{"formula": "magnesium monoxide (MgO)", "sg": "Fm3̄m, cubic", "case": "O PKA, PKA bonded to 6 Mg, 184-atom supercell, T = 0 K, recoil about 3° off [111] and 53° from the direction to a bonded neighbor, impact parameter 0.2 Å with the Mg atom 3.6 Å ahead, single trajectory at a PKA energy of 67.5 eV", "xc": "r²SCAN molecular dynamics", "potential energy over the perfect crystal's (at 2.76 fs) [eV]": 3.75, "potential energy over the perfect crystal's (at 3.96 fs) [eV]": 6.95, "potential energy over the perfect crystal's (at 5.61 fs) [eV]": 11.61, "potential energy over the perfect crystal's (at 8.2 fs) [eV]": 18.35, "potential energy over the perfect crystal's (at 12.21 fs) [eV]": 34.18, "potential energy over the perfect crystal's (at 18.66 fs) [eV]": 21.55}
{"formula": "aluminum(III) oxide (Al₂O₃)", "case": "O PKA, corundum-type, 4-fold Al coordination, 190-atom cell, T = 0 K, single 32.6 eV recoil event along [-0.57 1 -0.43 -0.25], 48° from the vector to a bonded neighbor, aimed to pass 1.1 Å from the O atom 4.5 Å ahead", "xc": "RPBE on r²SCAN geometries", "remark": "not checked against measurements", "potential energy over the perfect crystal's (at the trajectory's highest frame) [eV]": 23.77}
{"formula": "germanium (Ge)", "sg": "Fd3̄m, cubic", "case": "Ge PKA, struck atom bonded to 4 Ge, 51.4 eV transferred, single event, 144 atoms per cell, 0 K, initial momentum along [-0.04 -0.73 1], 35° off the direction to a bonded atom, Ge lying 4.0 Å downrange at a lateral offset of 0.6 Å", "xc": "RPBE on r²SCAN geometries", "remark": "not checked against measurements", "potential energy over the perfect crystal's (at the trajectory's highest frame) [eV]": 32.13}
{"formula": "SiC", "sg": "P63mc", "case": "recoiling Si atom, 4H polytype, on one of the polytype's inequivalent sites, bonded to 4 C, 192-atom cell at 0 K, kicked along [1 -0.01 -0.99 -0.23], 4° from pointing at a bonded neighbour, on a line that passes 0.1 Å from the C atom 1.9 Å ahead, one trajectory after a recoil of 20.6 eV", "xc": "HSE06 on r²SCAN geometries", "remark": "not checked against measurements", "potential energy over the perfect crystal's (at the trajectory's highest frame) [eV]": 17.84}
{"formula": "elemental silicon (Si)", "sg": "Fd3̄m, cubic", "case": "Si PKA, struck atom bonded to 4 Si, 17.2 eV transferred, single event, 144 atoms per cell, 0 K, initial momentum along [1 -0.62 0.12], 43° off the direction to a bonded atom, Si lying 3.7 Å downrange at a lateral offset of 1.0 Å", "xc": "DFT-r2SCAN", "remark": "not checked against measurements", "potential energy over the perfect crystal's (at the trajectory's highest frame) [eV]": 14.95}
{"formula": "silicon(IV) oxide (SiO₂)", "case": "Si PKA, α-quartz structure, bonded to 4 O, 180-atom cell at 0 K, kicked about 3° off the line of one of its bonds, away from that neighbour, 66° from pointing at a bonded neighbour, 68° from the c axis, on a line that passes 1.4 Å from the Si atom 4.7 Å ahead, one trajectory after a recoil of 39.1 eV", "xc": "r²SCAN molecular dynamics", "potential energy over the perfect crystal's (at 3.43 fs) [eV]": 3.47, "potential energy over the perfect crystal's (at 4.83 fs) [eV]": 4.96, "potential energy over the perfect crystal's (at 7.72 fs) [eV]": 7.33, "potential energy over the perfect crystal's (at 10.74 fs) [eV]": 10.31, "potential energy over the perfect crystal's (at 16.43 fs) [eV]": 16.18, "potential energy over the perfect crystal's (at 25.1 fs) [eV]": 23.68}
{"formula": "trisilicon tetranitride (Si₃N₄)", "case": "N PKA, one simulation in a 182-atom β-Si₃N₄ cell at 0 K, 20.6 eV transferred to an atom outside the threefold axes with 3 bonds to Si, driving it away from one partner approx. 3° off their bond line, 54° from the direction of a bonded neighbour, polar angle 93° from c, N atom at forward distance 4.2 Å and lateral offset 0.2 Å", "xc": "PBEsol on r²SCAN geometries", "remark": "not checked against measurements", "potential energy over the perfect crystal's (at the trajectory's highest frame) [eV]": 15.22}
{"formula": "aluminium nitride (AlN)", "sg": "P6₃mc, hexagonal", "case": "N PKA, wurtzite, coordinated by 4 Al, 192-atom supercell at 0 K, recoil direction about 3° from [0001] and 69° from the direction to a bonded neighbor, impact parameter 0.2 Å with the Al atom 3.1 Å ahead, single trajectory at a recoil energy of 74 eV", "xc": "DFT-r2SCAN", "remark": "not checked against measurements", "potential energy over the perfect crystal's (at the trajectory's highest frame) [eV]": 54.25}